Calculated properties

| compound | symmetry | method | excess enthalpy over a mechanical mixture of I-42d Al2AsSb and I-42d Al2PSb [meV per atom] |
|---|---|---|---|
| Al4AsPSb2 | C2 | SevenNet-0 (machine-learned potential) | 3.038 |